Calculated properties

clean Ru(0001), reaction Hf(NMe2)4 → C8H23HfN4* + H* (by C-H scission; Hf(NMe2)4 = tetrakis(dimethylamido)hafnium) at a full inhibitor layer of iodoethane (bound by EtI → C2H4* + I* + ½ H2; 2.5 per nm²), 1.57 nm² surface unit cell, gas-phase pressure of 10 Pa / transition-state theory on optB88-vdW//r²SCAN+rVV10 (remark: not checked against measurements; assumes that the H is carried off; with estimated vibrations) / log10 of the net rate per site in s⁻¹ at 150 °C, ignoring competing reactions -2.5 / log10 of the net rate per site in s⁻¹ at 250 °C, ignoring competing reactions -3.4 / log10 of the net rate per site in s⁻¹ at 350 °C, ignoring competing reactions -3.9
clean (100)-oriented TiN surface, reaction [C5H4N]* + Mo(PhEt)2 → [C5H4N]Mo(PhEt)* + PhEt (Mo(PhEt)2 = bis(ethylbenzene)molybdenum) at a full inhibitor layer of pyridine (bound by pyridine → C5H4N* + ½ H2; 4.5 per nm²), less one molecule per cell,, 1.78 nm² surface unit cell, gas-phase pressure of 10 Pa / transition-state theory on rev-vdW-DF2//r²SCAN+rVV10 (remark: not checked against measurements; a spectator ligand has slipped on or left its metal; a structure isn't fully relaxed; from a constrained structure, not a true saddle; with estimated vibrations) / log10 of the net rate per site in s⁻¹ at 150 °C, ignoring competing reactions -25.9 / log10 of the net rate per site in s⁻¹ at 250 °C, ignoring competing reactions -21.3 / log10 of the net rate per site in s⁻¹ at 350 °C, ignoring competing reactions -18.1
amorphous Si3N4 with 4.3 NH2 and 4.3 NH per nm², carrying the product of N-H* + Ru(C6H6)(chd) → N-Ru(C6H6)(chd·H)*, reaction Ru(C6H6)(chd·H)* + H2 → RuH(C6H6)(chd·H)* + H* (with that H on an atom that held the fragment), 1.16 nm² surface unit cell, gas-phase pressure of 10 Pa / transition-state theory on HSE06-D3(BJ)//r²SCAN+rVV10 (remark: not checked against measurements; a lower path may exist; its edge-sharing tetrahedra may be unusually reactive; one patch of a glass that a learned potential made; the precursor's own reaction is doubtful; the product can fall back, so it assumes a further step that takes 1 s; the slab has a lower form; with estimated vibrations) / log10 of the net rate per site in s⁻¹ at 150 °C, ignoring competing reactions -4.8 / log10 of the net rate per site in s⁻¹ at 250 °C, ignoring competing reactions -5.9 / log10 of the net rate per site in s⁻¹ at 350 °C, ignoring competing reactions -6.7 / log10 of the net rate per site in s⁻¹ at 450 °C, ignoring competing reactions -7.3
SiO$_{2}$(101) (α-cristobalite, OCH$_{3}$ coverage 4.9 nm⁻²), reaction OMe* + aniline → NHPh* + MeOH, 1.63 nm² surface unit cell, gas-phase pressure of 10 Pa / transition-state theory on rev-vdW-DF2//r²SCAN+rVV10 (remark: this method missed its lab check on sticking probabilities) / log10 of the net rate per site in s⁻¹ at 150 °C, ignoring competing reactions -18.7 / log10 of the net rate per site in s⁻¹ at 250 °C, ignoring competing reactions -15.5 / log10 of the net rate per site in s⁻¹ at 350 °C, ignoring competing reactions -13.4 / log10 of the net rate per site in s⁻¹ at 450 °C, ignoring competing reactions -11.8
Si(100)-(2×1), with one H on each dimer atom, reaction pyridine → C5H5N* (in which the surface's Si-Si bond parts), 1.18 nm² cell, gas at 10 Pa / transition-state theory on rev-vdW-DF2//r²SCAN+rVV10 (remark: this method missed its lab check on sticking probabilities; the product can fall back, so it assumes a further step that takes 1 s) / log10 of the net rate per site in s⁻¹ at 150 °C, ignoring competing reactions -13.1 / log10 of the net rate per site in s⁻¹ at 250 °C, ignoring competing reactions -13.1 / log10 of the net rate per site in s⁻¹ at 350 °C, ignoring competing reactions -13.1 / log10 of the net rate per site in s⁻¹ at 450 °C, ignoring competing reactions -13.1
bare W(110), reaction MoCl5 → MoCl4* + Cl* at a full inhibitor layer of thiophene (bound by thiophene → C4H4S*; 2.7 per nm²), less one molecule per cell,, 1.48 nm² cell, gas at 10 Pa / transition-state theory on optB88-vdW//r²SCAN+rVV10 (remark: not checked against measurements; with estimated vibrations) / log10 of the net rate per site in s⁻¹ at 250 °C, ignoring competing reactions 4.1 / log10 of the net rate per site in s⁻¹ at 400 °C, ignoring competing reactions 4.1 / log10 of the net rate per site in s⁻¹ at 550 °C, ignoring competing reactions 4.0
clean Cu(111), reaction CoCp2 → Co(C5H5)* + C5H5* (CoCp2 = bis(cyclopentadienyl)cobalt) at a full inhibitor layer of acetylacetone (enol) (bound by Hacac → C5H7O2* + ½ H2; 2.7 per nm²), 1.48 nm² surface unit cell, gas-phase pressure of 10 Pa / transition-state theory on optB88-vdW//r²SCAN+rVV10 (remark: not checked against measurements; a spectator ligand has slipped on or left its metal; from a constrained structure, not a true saddle; the inhibitors move aside, over an unknown barrier; the product can fall back, so it assumes a further step that takes 1 s; with estimated vibrations) / log10 of the net rate per site in s⁻¹ at 150 °C, ignoring competing reactions -11.5 / log10 of the net rate per site in s⁻¹ at 250 °C, ignoring competing reactions -11.4 / log10 of the net rate per site in s⁻¹ at 350 °C, ignoring competing reactions -11.9
a-Al$_{2}$O$_{3}$ (7.2 OH/nm²) bearing O-WCl$_{4}$* from O-H* + WCl$_{5}$ → O-WCl$_{4}$* + HCl, reaction WCl4* + H2 → WHCl3* + HCl, 1.11 nm² surface unit cell, gas-phase pressure of 10 Pa / transition-state theory on ωB97M-V//r²SCAN+rVV10 (remark: not checked against measurements; one patch of a glass that a learned potential made; the precursor's own reaction is doubtful; the slab has a lower form) / log10 of the net rate per site in s⁻¹ at 150 °C, ignoring competing reactions -11.7 / log10 of the net rate per site in s⁻¹ at 250 °C, ignoring competing reactions -9.0 / log10 of the net rate per site in s⁻¹ at 350 °C, ignoring competing reactions -7.1 / log10 of the net rate per site in s⁻¹ at 450 °C, ignoring competing reactions -5.8